DFT results

Ba$_{2}$SrTi$_{3}$O$_{9}$ (P3m1)
functional: GGA-PBEsol
conduction-band effective mass: 0.81 m_e

SnGeSi$_{4}$O$_{12}$ (C222)
functional: r²SCAN
conduction-band effective mass: 0.80 m_e

LiBiCl$_{4}$ (C2/m)
functional: PBE+D3(BJ)
remark: doubtful
conduction-band effective mass: 0.76 m_e

KNaLa$_{2}$Ti$_{4}$O$_{12}$ (Imm2)
functional: RPBE
remark: doubtful
conduction-band effective mass: 0.97 m_e

Ge$_{4}$S$_{2}$SeTe (Pm)
functional: DFT-LDA
remark: doubtful
conduction-band effective mass: 0.23 m_e

In$_{3}$Al$_{2}$GaN$_{6}$ (P31m)
functional: PBE+D3(BJ)
conduction-band effective mass: 0.13 m_e

Na$_{2}$AgAl$_{3}$O$_{6}$ (C2/m)
functional: r2SCAN+D4
conduction-band effective mass: 0.41 m_e

InAl$_{4}$GaN$_{6}$ (P1)
functional: GGA-PBEsol
conduction-band effective mass: 0.25 m_e

BiSb3STeSe4 (Cm)
functional: PBE+D3
remark: doubtful: the gap is so narrow that the bands may be inverted
conduction-band effective mass: 0.14 m_e

In$_{2}$GaSe$_{3}$ (P1)
functional: r2SCAN+D3(BJ)
conduction-band effective mass: 0.13 m_e

InGa$_{2}$Al$_{2}$As$_{5}$ (Cm)
functional: LAK
conduction-band effective mass: 0.09 m_e

WMoO$_{6}$ (Pm)
functional: rev-vdW-DF2
remark: doubtful
conduction-band effective mass: 0.73 m_e

SnPbGe6S3Se5, sheet
functional: GGA-PBEsol
conduction-band effective mass: 0.25 m_e

Sn$_{5}$S$_{7}$Se$_{3}$ (Cm), 2D sheet, thickness of 2 layers
functional: optB88-vdW
remark: doubtful
conduction-band effective mass: 0.36 m_e

BN (boron nitride) (Fmm2)
functional: DFT-LDA
conduction-band effective mass: 0.47 m_e

CdCl$_{2}$ (cadmium dichloride) (R$\bar{3}$m), 2D sheet, number of layers: 1
functional: DFT-LDA
conduction-band effective mass: 0.45 m_e

3R-gallium monoselenide, 2D sheet, number of layers: 1
functional: PBE+D3(BJ)
conduction-band effective mass: 0.16 m_e

MgGeCS (Pmm2)
functional: BLYP
remark: doubtful
conduction-band effective mass: 0.43 m_e

Mg$_{2}$ZnCd$_{3}$SSe$_{5}$ (P3m1)
functional: GGA-PBE
conduction-band effective mass: 0.13 m_e

Cd$_{12}$S$_{9}$TeSe$_{2}$ (P31m)
functional: GGA-PBEsol
conduction-band effective mass: 0.09 m_e

CdMnCl$_{4}$, 2D sheet
functional: WC
remark: doubtful
conduction-band effective mass: 1.38 m_e

Na$_{2}$AlGaF$_{8}$ (Amm2)
functional: GGA-PBEsol
conduction-band effective mass: 0.61 m_e

Ba$_{6}$N$_{2}$BiSb (P$\bar{6}$m2)
functional: RPBE
conduction-band effective mass: 0.21 m_e

alpha-molybdenum(IV) telluride, 2D sheet, number of layers: 1
functional: DFT-LDA
conduction-band effective mass: 0.56 m_e

Sc$_{3}$AlIn$_{2}$N$_{6}$ (Cm)
functional: vdW-DF-cx
conduction-band effective mass: 0.49 m_e

La$_{8}$O$_{4}$Se$_{7}$S (P1)
functional: PBEsol+D3(BJ)
remark: doubtful
conduction-band effective mass: 1.41 m_e

Cd$_{2}$Mg$_{5}$Zn$_{3}$Te$_{10}$ (Pm)
functional: GGA-PBEsol
conduction-band effective mass: 0.12 m_e

Cs2CdHgCl6 (Fm-3m)
functional: PW91
conduction-band effective mass: 0.18 m_e

InSbSeTe2 (R3m), sheet, 1 layer
functional: PBE+D3(BJ)
conduction-band effective mass: 0.29 m_e

In$_{4}$Se$_{3}$S (Cm)
functional: PBE+D3
conduction-band effective mass: 0.09 m_e

InAlS3 (R3c)
functional: GGA-PBEsol
conduction-band effective mass: 0.13 m_e

La$_{3}$YAl$_{4}$O$_{12}$ (Im$\bar{3}$m)
functional: r²SCAN
conduction-band effective mass: 0.54 m_e